First-principles data

According to r2SCAN, Y2RhPd [Fm-3m] has a Bader volume averaged over Y sites of 15.0 Å3, a Bader volume averaged over Rh sites of 27.2 Å3 and a Bader volume averaged over Pd sites of 25.4 Å3.
According to r2SCAN, In₈Mg₂Pt [P4/mmm, No. 123] has a DOS(E_F) (with SOC) of 0.36 per eV per atom.
At the r2SCAN shifted to the HSE06 gap level, F₈Tl₂U [I4/mmm, No. 139] shows a static index of refraction (electronic only) of 1.78, a high-frequency dielectric constant ε_∞ of 3.17, a n(589 nm) of 1.92, a long-wavelength Δn of 0.044, a birefringence at a wavelength of 589 nm of 0.075 and an Abbe number of 4.8.
According to r2SCAN, AgNi₂O₆Ru [R3, No. 146] has a T_MF of 642 K and a paramagnetic Curie–Weiss temperature of -371 K.